Simulation summary

Formula, System, Functional, Remark, Result
MoOCl4* → MoOCl3* + Cl* on Mo(110), -, r2SCAN+rVV10//rev-vdW-DF2, this method puts whole depositions too far uphill, reaction energy with each species adsorbed separately -1.11 eV
Ru(0001) clean surface, "reaction MoCl5 → MoCl4* + Cl* (dissociative adsorption), 1.01 nm² cell", RPBE//r2SCAN+rVV10, not checked against measurements; its electronic state is in doubt; other bonds change too, reaction energy relative to the separated reactants -3.49 eV